Simulation summary

Calculations on the Cu-C pair (Cu on Mo's site and interstitial C) in Mo [Im-3m] (supercell, N_sites = 108) with r²SCAN yield a Cu-C distance (in the most stable configuration found) of 1.89 Å.